We ran HSEsol on K<sub>2</sub>NaInAs<sub>2</sub> (potassium sodium indium arsenide) (Ibam) and found that its computed band gap is 1.35 eV.